[ZrCl(OH)(H2O)6]²⁺ dissolved in water, spin singlet, dodecahedral coordination / ωB97M-V/SMD//B3LYP-D4 with no outer waters / intrinsic atomic orbital charge on Zr: 1.69 e / intrinsic atomic orbital charge on the Cl ligand: -0.51 e / intrinsic atomic orbital charge on the hydroxide ligand: -0.38 e / mean intrinsic atomic orbital charge per water ligand: 0.20 e / intrinsic atomic orbital charge on the most positive H: 0.447 e